DFT results

According to PBEsol, tetragonal FeIr2Al4 intermetallic [P4/mmm] has a mean atomic volume of 14.2 A^3/atom.
At the optPBE-vdW level, tetragonal MgSc2Pb2 intermetallic [P4/mbm] shows a near-Fermi-level density of states (DOS, window half-width ≈ 0.2 eV) of 0.542 states/eV per atom.
According to mTASK, rhombohedral AuIn2Bi intermetallic [R3m] (keeping the AgIn2Bi lattice) has a calculated band gap of 0.00 eV.
According to PBEsol, monoclinic silver copper tin telluride (AgCuSnTe3) [P2_1/m] (uniaxial strain ε = -1.6% along [100]) has a mean atomic volume of 25.0 A^3/atom.